First-principles data

When boron replacing carbon (B_C) in orthorhombic CN (No. 58) (1 of 16 replaced) is calculated with PET-OMat-S (machine-learned potential), the substitution energy is -2.71 eV.
We ran GAM on Ge substituting for Ga (next to 3 N and 1 P) in Ga3Al5N4P4 (Pm) (1 in 6) (remark: doubtful: the cell isn't fully relaxed) and found that its substitution energy is 1.15 eV.
When gallium replacing germanium (Ga_Ge) (next to 3 Ge, 5 Mo and 2 Si) in monoclinic Mo3Ge4Si2 (No. 12) (1 of 12 replaced) is calculated with DFT (PBEsol), the substitution energy is -0.01 eV.
When phosphorus replacing aluminum (P_Al) in tetragonal CuAl2O4 (No. 141) (1 of 8 replaced) is calculated with r2SCAN meta-GGA (remark: doubtful: it includes the strain energy of another functional's geometry), the substitution energy is 2.42 eV.
We ran DFT (PBEsol) on Hf substituting for Nb in Nb4O5 (P42/nmc) (1 in 16) and found that its substitution energy is -1.18 eV.
We ran SevenNet-l3i5 (machine-learned potential) on Ca substituting for Ba in BaZnGa (P63/mmc) (1 in 8) and found that its substitution energy is 0.20 eV.
When iridium replacing platinum (Ir_Pt) in cubic Pt2Al (No. 225) (1 of 16 replaced) is calculated with SCAN+rVV10 (remark: doubtful: it includes the strain energy of another functional's geometry), the substitution energy is 1.21 eV.
We ran DFT (PBEsol) on barium replacing calcium (Ba_Ca) in rhombohedral CaCu3S3 (No. 148) (1 of 8 replaced) and found that its substitution energy is 0.53 eV.
We ran r2SCAN+SOC on tungsten replacing vanadium (W_V) (site 1 of 2) in trigonal Ta2NbV2N5 (No. 156) (1 of 8 replaced) and found that its substitution energy is 1.49 eV.
When Pt substituting for Zn in Cu2ZnSnS4 (I-42m) (1 in 4) is calculated with MACE-MPA-0 (machine-learned potential), the substitution energy is 1.70 eV.
When tellurium replacing antimony (Te_Sb) (site 3 of 3) in trigonal In2Al4As3Sb3 (No. 156) (1 of 12 replaced) is calculated with HSE06 hybrid DFT (remark: doubtful: it includes the strain energy of another functional's geometry), the substitution energy is 0.32 eV.
When tantalum replacing aluminum (Ta_Al) in calcium titanate-type MgAl2O4 (1 of 12 replaced) is calculated with r2SCAN meta-GGA (remark: doubtful), the substitution energy is 4.91 eV.
When cadmium replacing gallium (Cd_Ga) in tetragonal ordered In0.5Ga0.5S (No. 140) (1 of 8 replaced) is calculated with PET-OMat-S (machine-learned potential), the substitution energy is 0.81 eV.
We ran rev-vdW-DF2 on Hf substituting for La in CaLa2Cu3 (P4/mmm) (1 in 8) (remark: doubtful: it includes the strain energy of another functional's geometry) and found that its substitution energy is 0.28 eV.
When cobalt replacing germanium (Co_Ge) in rhombohedral GeTe (1 of 16 replaced) is calculated with BEEF-vdW (remark: doubtful: it includes the strain energy of another functional's geometry), the substitution energy is 1.39 eV.
When Ca substituting for Sr (next to 4 In and 3 Sn) in Sr2InSn (P21/m) (1 in 16) is calculated with SOGGA (remark: doubtful: it includes the strain energy of another functional's geometry), the substitution energy is 0.07 eV.
When tellurium replacing sulfur (Te_S) in tetragonal CaAg2GaS4 (No. 121) (1 of 16 replaced) is calculated with DFT (PBEsol), the substitution energy is 0.85 eV.
We ran DFT (PBEsol) on boron replacing gallium (B_Ga) (site 2 of 2) in hexagonal Ga2S3 (No. 169) (1 of 12 replaced) and found that its substitution energy is 0.99 eV.
When bismuth replacing antimony (Bi_Sb) in cubic BaSrAgSb (No. 216) (1 of 8 replaced) is calculated with r2SCAN+SOC, the substitution energy is 0.34 eV.
We ran DFT (PBEsol) on beryllium replacing platinum (Be_Pt) in orthorhombic PtSi (1 of 16 replaced) (remark: doubtful) and found that its substitution energy is 2.04 eV.
We ran HSE06 hybrid DFT on antimony replacing tin (Sb_Sn) in tetragonal SnS2 (No. 122) (1 of 10 replaced) (remark: doubtful: it includes the strain energy of another functional's geometry) and found that its substitution energy is 1.74 eV.
When germanium replacing gallium (Ge_Ga) (site 8 of 8) in triclinic ordered GaAs0.5Sb0.5 (No. 1) (1 of 16 replaced) is calculated with DFT (PBEsol) (remark: doubtful), the substitution energy is 0.95 eV.
When zinc replacing gallium (Zn_Ga) (site 2 of 2) in orthorhombic ordered Ga0.375Al0.625P (No. 38) (1 of 6 replaced) is calculated with DFT (PBEsol), the substitution energy is 1.09 eV.
When germanium replacing aluminum (Ge_Al) (site 1 of 3) in tetragonal RuCu4Al10 (No. 139) (1 of 20 replaced) is calculated with PET-OMAD-S (machine-learned potential), the substitution energy is 0.07 eV.
When aluminum replacing silicon (Al_Si) in tetragonal Zr2Ti2GeSi (No. 99) (1 of 4 replaced) is calculated with PET-MAD-S 1.6 (machine-learned potential), the substitution energy is 1.42 eV.
When nitrogen replacing oxygen (N_O) (site 2 of 3) in monoclinic BaV2O6 (No. 12) (1 of 36 replaced) is calculated with HSE06 hybrid DFT (remark: doubtful: it includes the strain energy of another functional's geometry), the substitution energy is 4.72 eV.
When Ga substituting for Co in Ru2Ir9Co (P4/mmm) (1 in 4) is calculated with SevenNet-l3i5 (machine-learned potential), the substitution energy is -0.39 eV.
When germanium replacing platinum (Ge_Pt) in tetragonal Pt2CuAl (No. 123) (1 of 16 replaced) is calculated with DFT (PBEsol), the substitution energy is 1.83 eV.
When P substituting for Te (site 6 of 7) in Zr3TiSeTe7 (P3m1) (1 in 21) is calculated with MS0 (remark: doubtful: it includes the strain energy of another functional's geometry), the substitution energy is 0.72 eV.
We ran r2SCAN+D3(BJ) on silicon replacing gallium (Si_Ga) (site 5 of 6) in monoclinic Ga6NP3As2 (No. 6) (1 of 12 replaced) and found that its substitution energy is 0.62 eV.
We ran SevenNet-0 (machine-learned potential) on nitrogen replacing oxygen (N_O) (1-fold site) in trigonal BaYP2O8 (No. 164) (1 of 24 replaced) and found that its substitution energy is 4.34 eV.
When nickel replacing copper (Ni_Cu) in cubic Rh2CuSi (No. 225) (1 of 8 replaced) is calculated with r2SCAN meta-GGA, the substitution energy is 0.28 eV.